[DFT-LDA] Cd1 Mg1 S2 Se2 Zn2 (#8) (remark: doubtful: it includes the strain energy of another functional's geometry): energy of mixing from MgCdZn2S4 and MgCdZn2Se4 in the R3m structure = 4.897 meV/atom
[r2SCAN meta-GGA] MgCdZn2Se3S (Cm) (remark: doubtful: it includes the strain energy of another functional's geometry): energy of mixing from MgCdZn2S4 and MgCdZn2Se4 in the R3m structure = -6.452 meV/atom